First-principles data

[DFT (r2SCAN)] Hf3TaAl8 [R3m]: cell volume per atom = 16.7 Å^3/atom
[r²SCAN+U] Cs3K2PuF9 [P-3m1]: site-projected magnetic moment of Pu = 3.50 μ_B
[DFT (r2SCAN)] Ba3ZrNb5O12 [P4/nmm]: shortest Nb–O distance = 1.95 angstrom, shortest Zr–O distance = 2.02 angstrom, shortest Ba–O distance = 2.84 angstrom
[DFT (r2SCAN)] Sc2Ni3PtGa2 [P3m1]: cell volume per atom = 15.0 Å^3/atom